{"compound": "hydroxyl-covered monoclinic HfO2(001) with a bridging OH density of 7.6 × 10¹⁴ cm⁻²", "system": "surface O atom (bonded to 2 Hf; accepting an H bond from O; 0.7 Å below the adsorbate-free surface's top heavy atom) beside reacted HBr (split into Br (on Hf) and H (on O)), adsorbate coverage of 0.95 per nm²", "method": "r2SCAN ΔSCF on r2SCAN+rVV10 geometries", "remark": "its lab check passed, but had no case like this; other products may be lower", "O 1s BE (vs. E_vac of the adsorbate-free surface, one-point calibration to experiment) [eV]": 534.71, "O 1s relative binding energy (substrate line set to zero) [eV]": -0.59, "initial-state part of BE(O 1s) − BE(substrate O 1s) [eV]": -0.69, "final-state relaxation term in BE(O 1s) − BE(substrate O 1s) [eV]": 0.10}
{"compound": "SiO2(101) (α-cristobalite, single SiOH: 4.9 nm⁻²)", "system": "surface O atom (bonded to Si, and to Sb of the adsorbate; 0.4 Å below the adsorbate-free surface's top heavy atom) beside the adsorbed product of the step O-SbBr2* + H2O → O-SbBr(OH)* + HBr (earlier: SbBr3 binds at O-H and loses Br as HBr), adsorbate coverage of 0.61 per nm²", "method": "HSE06 ΔSCF on r2SCAN+rVV10 geometries", "remark": "its lab check passed, but had no case like this; the product may have lower forms; less sure, as electrons probably drifted into a level that the hole pulls down", "O 1s BE (vs. E_vac of the adsorbate-free surface, one-point calibration to experiment) [eV]": 537.40, "O 1s relative binding energy (substrate line set to zero) [eV]": -0.55}